First-principles data

compound & case & method & remark & ionization energy [eV] \\
\hline
HfPtSe$_{2}$Te$_{2}$ & 2D form, strained +0.75% along both in-plane axes & DFT-PBEsol & doubtful & 4.80 \\
Sc2PCl2I & sheet, +3% biaxial strain in its plane & DFT-PBEsol & - & 4.89 \\
SnSSe & 2D form & DFT-r2SCAN & - & 6.51 \\
SnGeSb$_{4}$Te$_{8}$ & 2D form & DFT-HSE06 & - & 5.00 \\
ordered In$_{0.5}$Ga$_{0.5}$S & 2D form & HSE06@PBE & doubtful & 7.08 \\
indium monofluoride & 2D form & DFT-PBEsol & - & 4.84 \\
HfSTe & sheet & RPBE & doubtful & 4.57 \\
TiS3 & sheet & HSEsol & - & 5.85 \\
ScSbSeTe2 & sheet, -0.5% uniaxial strain along a shortest lattice vector & DFT-PBE & doubtful & 5.77 \\
boron nitride & 2D form & revPBE+D3(BJ) & - & 5.73 \\
WSeTe & sheet, +2.4% biaxial strain in its plane & PBEsol+SOC & - & 4.70 \\
Mg$_{2}$SnBr$_{6}$ & 2D form & HSE06@PBE & - & 6.71 \\